{"compound": "magnesium boron nitride (Mg₃BN₃)", "space_group": "P6₃/mmc, No. 194", "system": "+1% biaxial strain in the (11-20) plane, other dimensions held", "method": "PET-OMat-S (machine-learned potential)", "strain energy per atom [meV atom⁻¹]": 1.839, "average in-plane stress (tensile positive) [GPa]": 2.290}
{"compound": "Ga₃AlAs₂Sb₂", "space_group": "Pmm2, No. 25", "system": "-0.8% biaxial strain in the (100) plane", "method": "TM", "strain energy per atom [meV atom⁻¹]": 1.505, "average in-plane stress (tensile positive) [GPa]": -1.031}
{"compound": "Ag-Au-Sn compound AgAuSn₈", "space_group": "C222, No. 21", "system": "-2% biaxial strain in the (100) plane", "method": "r2SCAN meta-GGA", "remark": "doubtful", "strain energy per atom [meV atom⁻¹]": 5.199}
{"compound": "AlIn₃N₂PAs", "space_group": "P1, No. 1", "system": "-3% uniaxial strain along [001], other dimensions held", "method": "PET-MAD-S 1.6 (machine-learned potential)", "strain energy per atom [meV atom⁻¹]": 9.531, "uniaxial stress σ (positive in tension) [GPa]": -5.443}
{"compound": "c-titanium disulfide", "system": "+4.5% shear strain between [110] and [001]", "method": "PET-OMat-S (machine-learned potential)", "strain energy per atom [meV atom⁻¹]": 4.100, "σ_shear [GPa]": 1.483}
{"compound": "Zr-Au-Cu compound ZrAuCu₄", "space_group": "F-43m, No. 216", "system": "+0.8% biaxial strain in the (111) plane", "method": "PET-MAD-S 1.6 (machine-learned potential)", "strain energy per atom [meV atom⁻¹]": 1.376, "average in-plane stress (tensile positive) [GPa]": 1.986}
{"compound": "RbBa2TaO5", "space_group": "Immm", "system": "+0.8% biaxial strain in the (010) plane", "method": "DFT (PBEsol)", "strain energy per atom [meV atom⁻¹]": 1.427, "average in-plane stress (tensile positive) [GPa]": 1.623}
{"compound": "beryllium peroxide (BeO₂)", "space_group": "Pa-3, No. 205", "system": "+2% biaxial strain in the (001) plane, other dimensions held", "method": "r2SCAN meta-GGA", "strain energy per atom [meV atom⁻¹]": 7.594, "average in-plane stress (tensile positive) [GPa]": 8.805}
{"compound": "cubic strontium chloride", "system": "+1.2% biaxial strain in the (111) plane", "method": "r2SCAN meta-GGA", "strain energy per atom [meV atom⁻¹]": 0.862, "average in-plane stress (tensile positive) [GPa]": 0.527}
{"compound": "InGaAsP", "space_group": "P-4m2, No. 115", "system": "+1.5% uniaxial strain along [001], other dimensions held", "method": "DFT (PBEsol)", "strain energy per atom [meV atom⁻¹]": 1.715, "uniaxial stress σ (positive in tension) [GPa]": 1.522}
{"compound": "Ba3OS2", "space_group": "P-3m1", "system": "+2.4% uniaxial strain along [1-100]", "method": "DFT-LDA", "strain energy per atom [meV atom⁻¹]": 2.240, "uniaxial stress σ (positive in tension) [GPa]": 1.156}
{"compound": "indium gallium aluminum nitride InGaAlN₃", "space_group": "P3m1, No. 156", "system": "+2% uniaxial strain along [0001], other dimensions held", "method": "DFT (PBEsol)", "strain energy per atom [meV atom⁻¹]": 5.335, "uniaxial stress σ (positive in tension) [GPa]": 6.926}
{"compound": "Ni-Cu compound NiCu₂", "space_group": "P-3m1, No. 164", "system": "+1.5% uniaxial strain along [11-20]", "method": "MEAM (force field)", "strain energy per atom [meV atom⁻¹]": 1.296, "uniaxial stress σ (positive in tension) [GPa]": 2.332}
{"compound": "chalcopyrite silver aluminum telluride", "system": "+1.6% biaxial strain in the (110) plane", "method": "AM05", "strain energy per atom [meV atom⁻¹]": 3.778, "average in-plane stress (tensile positive) [GPa]": 1.251}
{"compound": "potassium lanthanum niobium oxide KLa₂NbO₆", "space_group": "C2/m, No. 12", "system": "+2% biaxial strain in the (001) plane, other dimensions held", "method": "PET-MAD-S 1.6 (machine-learned potential)", "strain energy per atom [meV atom⁻¹]": 8.638, "average in-plane stress (tensile positive) [GPa]": 4.155}
{"compound": "indium aluminum sulfide InAlS₃", "space_group": "R3c, No. 161", "system": "-1.5% uniaxial strain along [0001]", "method": "PET-OMat-S (machine-learned potential)", "strain energy per atom [meV atom⁻¹]": 1.400, "uniaxial stress σ (positive in tension) [GPa]": -1.378}